Computed values

Calculations on the AlF adlayer on the Al-terminated Al3Ta(110) surface (1.4 nm² cell) with optB88-vdW//rev-vdW-DF2 (remark: not checked against measurements; at best metastable in rev-vdW-DF2) yield an adsorption energy per adsorbate averaged over the adlayer, 8.6 per square nanometre, negative if bound of -1.73 eV and an adsorption energy per adsorbate averaged over the adlayer, 12.9 per square nanometre, negative if bound of -1.64 eV.
Calculations on wurtzite-type AlN with In substituting 25% of the cations in c-axis-oriented columns (stress-free, Al36In12N48 cell) with r2SCAN+rVV10 yield an effective coordination number of aluminum of 4.0, a mean bond distance of Al to its bonded neighbours of 1.904 Å, an effective coordination number of indium of 4.0, a mean bond distance of In to its bonded neighbours of 2.124 Å, an effective coordination number of nitrogen of 3.7 and a mean bond distance of N to its bonded neighbours of 1.933 Å.